an unsupported (110) slab of rutile SnO$_{2}$ (space group P42/mnm) containing 6 cation layers (2×1 cell with bare faces: 1 Ge substituted for Sn, 43 Å² cell, dopant layer = 2nd cation layer from the surface) was studied in LDA on r2SCAN+rVV10 geometries (remark: the same calculation in r2SCAN+rVV10 missed its lab check), where its E(Ge at site) − E(Ge at mid-film), negative if favorable equals -0.030 eV per Ge. Within r2SCAN on r2SCAN+rVV10 geometries, a free-standing (001) slab of monoclinic (P21/c) Hf$_{0.5}$Zr$_{0.5}$O$_{2}$ with 6 cation layers (Hf and Zr in alternate planes, 2×1 cell, bare, doped with 1 Ge for Hf per 53 Å² cell, dopants in the outermost cation layer at the face with the lower vacuum level before doping) (remark: the same calculation in r2SCAN+rVV10 missed its lab check; includes a lasting rearrangement of the host) is found to have an E(Ge at site) − E(Ge at mid-film), negative if favorable of -1.047 eV per Ge. a free-standing (001) film of 6 cation layers cut from antipolar orthorhombic (Pbca) ZrO2 (indexed on a 10.1 × 5.3 × 5.1 Å cell, bare, doped with 1 Ge for Zr per 53 Å² cell, dopants in the outermost cation layer) was studied in PBEsol on r2SCAN+rVV10 geometries (remark: the same calculation in r2SCAN+rVV10 missed its lab check), where its E(Ge at site) − E(Ge at mid-film), negative if favorable equals -1.138 eV per Ge.